Calculated properties

HSE run on AgPd2Hf [#139], using the HfPd2Cu cell parameters finished: computed electronic band gap = 0.00 eV
HSE run on Li4Cl3Br [#221] finished: computed electronic band gap = 7.29 eV
HSE run on YIn3Sb2Se6 [#8] finished: density = 5.382 g/cm³, average nearest-neighbor distance ⟨d_NN⟩ = 2.848 angstrom, unit-cell parameter a = 7.105 angstrom, lattice parameter b = 12.31 angstrom, lattice parameter c = 8.457 angstrom, β (conventional cell) = 106.3 degrees
PET-OMat-S (machine-learned potential) run on InMnCo2 [#225] finished: polycrystalline P-wave velocity = 4.993 km/s, v_t (polycrystal) = 2.613 km/s, Θ_D (elastic) = 367.3 K
GGA-PBEsol run on CdMgGe2P3As [#1] (remark: without LO-TO splitting) finished: highest Γ-point phonon frequency = 375 cm^-1
GGA-PBEsol run on AlGaCuZn [#67] finished: electron-phonon resistivity at 300 K = 6.7 μΩ-cm
GGA-PBEsol run on Ba6InGaO10 [I-42m], +3% biaxial strain in the (001) plane finished: density of states within about 0.4 eV of the Fermi energy = 1.095 states/eV per atom, elastic strain energy = 9.490 meV atom⁻¹, average in-plane normal stress (+ tensile, − compressive) = 2.699 GPa
PET-MAD-S 1.6+D3(BJ) (machine-learned potential) run on strontium zinc oxide (SrZnO2) [#62] finished: lowest optical phonon frequency at Γ (imaginary shown as negative) = 40.24 cm^-1
MS2 run on ScMnCuPt [F-43m] finished: enthalpy of formation = -0.51 eV atom⁻¹
r²SCAN run on AlCu3 [P4/mmm] finished: ab-plane electron-phonon resistivity at 300 K = 4.126 μΩ-cm, c-axis electron-phonon resistivity at 300 K = 3.952 μΩ-cm, total EPC strength λ = 0.287, electronic MFP λ_e (T = 300 K) = 18.58 nm
GGA-PBEsol run on La2PdCu [Fm-3m] finished: lowest optical phonon frequency at Γ (imaginary shown as negative) = 49.73 cm^-1
r²SCAN run on MoSi2-type AlCr2, under uniaxial strain of -1% in the [100] direction finished: lowest optical phonon frequency at Γ (imaginary shown as negative) = 235.9 cm^-1
GGA-PBEsol run on Zn7CdS8 [#156] finished: computed electronic band gap = 1.63 eV
DFT-LDA run on GaIn5As2P4 [#5] finished: cell volume per atom = 24.8 Å³/atom
r2SCAN+D3(BJ) run on In2CdTeSSe2 [#1] finished: enthalpy of formation = -0.68 eV atom⁻¹
r²SCAN run on La2C2N4ClF [Pm] finished: static relative permittivity = 13.6
r²SCAN run on CuRbO [#139] finished: lowest optical phonon frequency at Γ (imaginary shown as negative) = 49.02 cm^-1, average ε_∞ = 3.594, directionally averaged long-wavelength refractive index = 1.896
r²SCAN run on Rb2SrOsO6 [Fm-3m] finished: lowest optical phonon frequency at Γ (imaginary shown as negative) = 90.16 cm^-1, average ε_∞ = 3.912, directionally averaged long-wavelength refractive index = 1.978, n_e − n_o = 0.000
DFT-LDA run on NiRuTiW [#47] (remark: doubtful: it includes the strain energy of another functional's geometry) finished: enthalpy of formation = -0.16 eV atom⁻¹
HSE run on InZn3LaCa [#156] finished: C33 = 47.70 GPa, C44 = 24.78 GPa, ν_H = 0.252, polycrystalline P-wave velocity = 3.752 km/s, v_t (polycrystal) = 2.160 km/s, Θ_D (elastic) = 245.9 K
PET-OMat-S+D3(BJ) (machine-learned potential) run on Ga2I3Br [#5] finished: enthalpy of formation = -0.78 eV atom⁻¹
r²SCAN run on Sc2InN3 [C2/c] finished: cell volume per atom = 11.8 Å³/atom
r²SCAN run on Pb5S3Se2 [#166] finished: enthalpy of formation = -0.69 eV atom⁻¹
HSE12s run on LiLaSTe [#166], +0.75% (10-10) biaxial strain finished: computed direct band gap = 3.240 eV, elastic strain energy = 0.655 meV atom⁻¹, average in-plane normal stress (+ tensile, − compressive) = 0.501 GPa